First-principles data

According to r2SCAN, La2Mn3RhP4 (space group P-4m2) has a partial DOS of La 5d states at E$_{F}$ per eV and La atom of 0.58, a partial DOS of La 4f states at E$_{F}$ per eV and La atom of 0.10, a partial DOS of Mn 3d states at E$_{F}$ per eV and Mn atom of 0.43, a partial DOS of Rh 4d states at E$_{F}$ per eV and Rh atom of 0.84 and a partial DOS of P 3p states at E$_{F}$ per eV and P atom of 0.24.
According to r2SCAN, RhAg$_{2}$Ga$_{8}$ (space group C2/m, No. 12) has a partial DOS of Rh 4d states at E$_{F}$ per eV and Rh atom of 0.30, a partial DOS of Ag 4d states at E$_{F}$ per eV and Ag atom of 0.060, a partial DOS of Ga 4s states at E$_{F}$ per eV and Ga atom of 0.067 and a partial DOS of Ga 4p states at E$_{F}$ per eV and Ga atom of 0.22.
At the r2SCAN level, La2Cu3Al5 (space group Ibam) shows a partial DOS of La 5d states at E$_{F}$ per eV and La atom of 0.90, a partial DOS of La 4f states at E$_{F}$ per eV and La atom of 0.066, a partial DOS of Cu 3d states at E$_{F}$ per eV and Cu atom of 0.11 and a partial DOS of Al 3p states at E$_{F}$ per eV and Al atom of 0.33.
At the r2SCAN level, Ag$_{5}$Zn$_{2}$Ga$_{5}$ (space group C2/m, No. 12) shows a partial DOS of Ag 4d states at E$_{F}$ per eV and Ag atom of 0.051, a partial DOS of Zn 3d states at E$_{F}$ per eV and Zn atom of 0.009, a partial DOS of Ga 4s states at E$_{F}$ per eV and Ga atom of 0.076 and a partial DOS of Ga 4p states at E$_{F}$ per eV and Ga atom of 0.36.
According to r2SCAN, Pd$_{4}$PtSn$_{10}$ (space group R$\bar{3}$m, No. 166) has a partial DOS of Pd 4d states at E$_{F}$ per eV and Pd atom of 0.19, a partial DOS of Pt 5d states at E$_{F}$ per eV and Pt atom of 0.19, a partial DOS of Sn 5s states at E$_{F}$ per eV and Sn atom of 0.098 and a partial DOS of Sn 5p states at E$_{F}$ per eV and Sn atom of 0.26.
At the r²SCAN+rVV10 level, Ba4AuGa (space group P4/mmm) shows a partial DOS of Ba 5d states at E$_{F}$ per eV and Ba atom of 0.68, a partial DOS of Au 5d states at E$_{F}$ per eV and Au atom of 0.051, a partial DOS of Ga 4s states at E$_{F}$ per eV and Ga atom of 0.039 and a partial DOS of Ga 4p states at E$_{F}$ per eV and Ga atom of 0.73.
At the r2SCAN level, Sc$_{3}$Pt$_{2}$Zn (space group P$\bar{3}$m1, No. 164) shows a partial DOS of Sc 3d states at E$_{F}$ per eV and Sc atom of 0.59, a partial DOS of Pt 5d states at E$_{F}$ per eV and Pt atom of 0.26 and a partial DOS of Zn 3d states at E$_{F}$ per eV and Zn atom of 0.009.
According to r2SCAN, MgCoRuSn (space group F-43m) has a partial DOS of Co 3d states at E$_{F}$ per eV and Co atom of 0.32, a partial DOS of Ru 4d states at E$_{F}$ per eV and Ru atom of 0.44, a partial DOS of Sn 5s states at E$_{F}$ per eV and Sn atom of 0.024 and a partial DOS of Sn 5p states at E$_{F}$ per eV and Sn atom of 0.20.
At the r2SCAN level, NiRh$_{4}$CuIn$_{2}$ (space group P4/mmm, No. 123) shows a partial DOS of Ni 3d states at E$_{F}$ per eV and Ni atom of 0.46, a partial DOS of Rh 4d states at E$_{F}$ per eV and Rh atom of 0.61, a partial DOS of Cu 3d states at E$_{F}$ per eV and Cu atom of 0.35, a partial DOS of In 5s states at E$_{F}$ per eV and In atom of 0.035 and a partial DOS of In 5p states at E$_{F}$ per eV and In atom of 0.12.
According to r2SCAN, IrPd$_{3}$In$_{4}$ (space group P4/mmm, No. 123) has a partial DOS of Ir 5d states at E$_{F}$ per eV and Ir atom of 0.36, a partial DOS of Pd 4d states at E$_{F}$ per eV and Pd atom of 0.18, a partial DOS of In 5s states at E$_{F}$ per eV and In atom of 0.057 and a partial DOS of In 5p states at E$_{F}$ per eV and In atom of 0.23.
At the r2SCAN level, GdCuAl (space group P$\bar{6}$2m, No. 189) shows a partial DOS of Gd 5d states at E$_{F}$ per eV and Gd atom of 0.81, a partial DOS of Gd 4f states at E$_{F}$ per eV and Gd atom of 0.036, a partial DOS of Cu 3d states at E$_{F}$ per eV and Cu atom of 0.10 and a partial DOS of Al 3p states at E$_{F}$ per eV and Al atom of 0.37.
At the r²SCAN+rVV10 level, AgTa$_{4}$Te$_{8}$ (space group R$\bar{3}$m, No. 166) shows a partial DOS of Ag 4d states at E$_{F}$ per eV and Ag atom of 0.027, a partial DOS of Ta 5d states at E$_{F}$ per eV and Ta atom of 1.31, a partial DOS of Te 5s states at E$_{F}$ per eV and Te atom of 0.008 and a partial DOS of Te 5p states at E$_{F}$ per eV and Te atom of 0.21.
At the r2SCAN level, BaZn$_{2}$Ga$_{2}$ (space group I4/mmm, No. 139) shows a partial DOS of Ba 5d states at E$_{F}$ per eV and Ba atom of 0.56, a partial DOS of Zn 3d states at E$_{F}$ per eV and Zn atom of 0.012, a partial DOS of Ga 4s states at E$_{F}$ per eV and Ga atom of 0.039 and a partial DOS of Ga 4p states at E$_{F}$ per eV and Ga atom of 0.51.
At the r2SCAN level, TaRu$_{5}$ (space group Cmmm, No. 65) shows a partial DOS of Ta 5d states at E$_{F}$ per eV and Ta atom of 0.39 and a partial DOS of Ru 4d states at E$_{F}$ per eV and Ru atom of 0.95.
According to r2SCAN, LaPtGe$_{3}$ (space group I4mm, No. 107) has a partial DOS of La 5d states at E$_{F}$ per eV and La atom of 0.20, a partial DOS of La 4f states at E$_{F}$ per eV and La atom of 0.10, a partial DOS of Pt 5d states at E$_{F}$ per eV and Pt atom of 0.15, a partial DOS of Ge 4s states at E$_{F}$ per eV and Ge atom of 0.042 and a partial DOS of Ge 4p states at E$_{F}$ per eV and Ge atom of 0.20.
According to r2SCAN, MgTiNiZn (space group F$\bar{4}$3m, No. 216) has a partial DOS of Ti 3d states at E$_{F}$ per eV and Ti atom of 1.36, a partial DOS of Ni 3d states at E$_{F}$ per eV and Ni atom of 0.46 and a partial DOS of Zn 3d states at E$_{F}$ per eV and Zn atom of 0.020.